Crystal  Symmetry  System  Theory  Remark  Work function [eV]
Pt4CuGa  C2/m  (100) surface, 16.5 Å film  r2SCAN meta-GGA  -  5.57
SbSe2  R-3m  isolated sheet, 4 ML  PBEsol+D3(BJ)  doubtful: the result may have an error that comes from the set-up or the analysis  5.35
YScSb2  -  (001)-oriented film, around 8 Å thick, {110} surface in the parent cubic setting  DFT (PBEsol)  -  3.98
Hf2ZrC2N  P-3m1  (10-10) surface, 11.3 Å film  r2SCAN+SOC  -  4.47
BaCu2Al  -  (10-10)-oriented film, thickness: approx. 7 Å, indexing: ordered cell, substitution: Co for outermost Cu  DFT-LDA  -  3.35
Ti3FeRh2(110) slab  P4/mmm  thickness t = 4.1 Å  rMS-RPBEl  -  4.08
Ti5WRu6  -  (001)-oriented film, ~13 Å thick ({110} of the parent cubic lattice), outermost Ru replaced by Al  SG4  -  4.47
V3B4(010) slab  Immm  thickness t = 7.5 Å  DFT-LDA  -  4.85
Ta2Pd3  I4/mmm  (110) surface, 6.0 Å film  r2SCAN meta-GGA  -  4.42
ScPd  -  (110)-oriented film, roughly 9 Å in thickness, outermost Sc sites occupied by Y  DFT (PBEsol)  -  2.45
Ca2Fe2Ge2N  C2/m  (010) surface, 9.8 Å film  DFT (PBEsol)  -  3.85
Rh2Ga2Ge  P-3m1  (10-10) surface, 14.3 Å film  HSE06 hybrid DFT  -  4.54
Sc4PdNi3(10-10) slab  R-3m  thickness t = 3.9 Å  r2SCAN+rVV10  -  2.92
Ca2Mg3Y(110) slab  P4/mmm  thickness t = 8.1 Å  r2SCAN+D3(BJ)  -  3.32
Ti3TaIn2(110) slab  P4/mmm  thickness t = 9.3 Å  OFR2  -  4.40
AgCu9(010) slab  C2/m  thickness t = 3.6 Å  HISS  -  4.57